Simulation summary

At the r2SCAN+rVV10 level, RhZn7Hg24Se32 (I-42m, #121) shows a bulk modulus of 57 GPa.
At the DFT (r2SCAN) level, fluorine at an interstitial site in higher manganese silicide Mn4Si7 (remark: with the framework broken) shows an Eb of one added F atom of -0.47 eV.
According to DFT (r2SCAN), NaPO3 (P-1, #2) has a volumetric mass density of 2.68 g cm⁻³, an energy above the lowest-energy combination of other phases of 9 meV per atom and a cohesive energy of the solid of 4.99 eV/atom. Experimentally, NaPO3 (phase not stated) has a density of 2.48 g/cm³ (288 to 298 K).
According to HSE06+D3, GeSiSe3 (P21/c) has a calculated energy band gap of 1.51 eV.
At the DFT (r2SCAN) level, the (21-34) facet of CrIn3O6 (R-3, #148) shows an Ead (intact H2, r2SCAN) of -0.17 eV.
At the r2SCAN+rVV10 level, In2VTe4 (P-3m1) shows a layer exfoliation energy of 15.5 meV/Å².
At the DFT (r2SCAN) level, the (-211) facet of Cu13Pd2 (P-1, #2) shows a γ_surf of 1.52 J/m².
According to DFT (r2SCAN), Ca3SiO (Pnma) has a volumetric mass density of 2.63 g cm⁻³, an energy above the lowest-energy combination of other phases of -26 meV per atom and a cohesive energy of the solid of 4.39 eV/atom.
According to DFT (r2SCAN), the (310) facet of ZnNb8 (I4/mmm, #139) has a γ_surf of 2.34 J/m².
At the RPA, on RPBE's structures level, the (001) surface of Mg3Pd3Zn2 (Immm) shows a RPA adsorption energy of OH of -1.12 eV, an adsorption energy ΔE_ads of O at the random-phase approximation (RPA) level of -0.87 eV and a RPA relative adsorption energy Ead(O) − Ead(OH) of 0.25 eV.
At the hybrid DFT (HSE06) level, Mo3Cu2Se4 (P-1, #2) shows a calculated energy band gap of 0.00 eV.
According to DFT (r2SCAN), the (101) facet of CoFe5 (Cmmm, #65) has a WF of 4.13 eV.
According to a fit to the RPA's screening (on r2SCAN's bands), α-Ga4GeO8 (C2/m) has an inverse screening length of 1.45 Å⁻¹.
According to DFT (r2SCAN), HfAg3NaS4 (P-43m, #215) has a magnetic moment per atom of 0.00 Bohr magnetons per atom.
According to DFT (r2SCAN), the (111) facet of CoDySi2 (Cmcm, #63) (no spin) has a γ_surf of 1.65 J/m².
At the r2SCAN+rVV10 level, the (011) facet of realgar (As4S4) (P2_1/c, #14) shows a γ_surf of 0.18 J/m².
According to HSE06+D3, Li2CdSnS4 (Pmn21) has a formation energy of -1.01 eV/atom.
According to DFT (r2SCAN), the (211) facet of Cu4YSi2 (P4_2/mnm, #136) has an Ead (intact H2, r2SCAN) of -0.22 eV.
According to r2SCAN+rVV10, CdHg2Te2S (P3m1, #156) has a bulk modulus of 47 GPa.
According to DFT (r2SCAN), Zn4Mg6Ba (P-6m2, #187) has a magnetic moment per atom of 0.00 Bohr magnetons per atom.
According to DFT (r2SCAN), AuIr16Hf15La8 (P-4m2, #115) has a mean atomic volume of 22.3 Å3/atom.
According to DFT (r2SCAN), Pd6Ag5Sb (Immm) has a bulk modulus of 133 GPa.
At the r2SCAN+rVV10 level, the (001) facet of Zn3K2S4 (Ibam, #72) shows a γ_surf of 0.41 J/m².
According to DFT (r2SCAN), Al5Pt3Y2 (Ibam, #72) has an elongation of the crystal's equilibrium form of 1.08, a Wulff shape flatness of 1.06, a proportion of the equilibrium particle surface occupied by the dominant facet type of 23 %, an area-weighted mean surface energy from the Wulff construction of 1.526 J/m², an energy of formation of a 5 nm nanocrystal of -0.860 eV/atom and an equilibrium morphology sphericity of 0.96.